Computed values

r2SCAN with spin–orbit coupling + Boltzmann transport with a constant relaxation time predicts that ZrMoSi [Pnma] (geometry optimized at the r²SCAN level, axis convention b < a < c) (remark: the same calculation in r2SCAN missed its lab check on Hall coefficients for a constant mean free path; a component's sign depends on the scattering that is assumed) has a low-field ordinary Hall constant at 295 K for a field applied along the a direction (positive if hole-like) of -0.513 ×10⁻¹⁰ m³/C, an ordinary Hall coefficient R0 at 295 K in a weak field parallel to b (negative for electron-like carriers) of -7.13 ×10⁻¹⁰ m³/C, a low-field ordinary Hall coefficient RH at 295 K for B ∥ c of 0.895 ×10⁻¹⁰ m³/C and an ordinary Hall coefficient R0 in the weak-field limit at 295 K, averaged over directions (negative for electron-like carriers) of -2.25 ×10⁻¹⁰ m³/C.